Simulation summary

Formula & Space group & Theory & Remark & Result \\
\hline
Li3Cu3P2Se8 & I-43m & r2SCAN+rVV10 & - & density ρ 4.46 g/cm³; energy above the lowest-energy combination of other phases 89 meV/atom; atomisation energy per atom 3.35 eV per atom \\
(0001)-oriented GeSb surface & R3m & DFT-r2SCAN & - & surface energy per unit area 0.1 J m⁻² \\
CaAl3 & P63/mmc & DFT-r2SCAN & - & ΔH$_f$ -0.3 eV per atom \\
AsSeSi & P2/m & r2SCAN+rVV10 & - & magnetic moment per atom 0.0 Bohr magnetons per atom \\
AlCLi & F-43m & r2SCAN+rVV10 & - & volume 10 Å^3/atom \\
(001)-oriented As$_5$Ir$_7$Se$_9$Te$_2$ surface & P1 & r2SCAN+rVV10 & may be polar & surface energy per unit area 1.4 J m⁻² \\
Al$_5$Bi$_3$O$_{12}$ & Ia-3d & DFT-HSE06 & - & calculated minimum direct energy gap 4.62 eV; density ρ 6.89 g/cm³; energy above the lowest-energy combination of other phases 70 meV/atom \\
Th2S3-type O$_3$Ti$_2$ & - & r2SCAN+U & - & magnetic moment per atom 0.0 Bohr magnetons per atom \\
RbIn31 & I4/mmm & DFT-PBEsol & - & magnetic moment per atom 0.0 Bohr magnetons per atom \\
BiI$_3$Mg$_3$ & I4$_1$32 & r2SCAN+rVV10 & - & magnetic moment per atom 0.0 Bohr magnetons per atom \\
(001)-oriented Ge$_3$TeZr$_5$ surface & Cmcm & DFT-r2SCAN & - & workfunction 3.5 eV \\
(10-12)-oriented AsHf$_5$Sb$_3$ surface & P6$_3$/mcm & DFT-r2SCAN & - & workfunction 3.7 eV \\
MgWO4·H2O & C2/c & DFT-r2SCAN & - & ΔH$_f$ -2.1 eV per atom \\
Be$_{31}$GeTe$_{32}$ & P-43m & DFT-r2SCAN & - & volume 23 Å^3/atom \\
(001)-oriented AuIr$_3$PtTa surface & C2/m & DFT-r2SCAN & - & workfunction 5.2 eV \\
Fe$_2$O$_6$Te & P321 & r2SCAN+rVV10 & - & ΔH$_f$ -1.5 eV per atom \\